Within r²SCAN, Sr2Y2CuAgSeSTe4 (Cm) (superlattice, 2/2 stacking) is found to have a mean distance from Cu to its 4 nearest neighbours of 2.571 Å and a mean distance from Ag to its 4 nearest neighbours of 2.690 Å.
AuCuAgS2 (Pmmn) (superlattice, 2/2 stacking) was studied in PBEsol, where its mean distance from Cu to its 4 nearest neighbours equals 2.297 Å.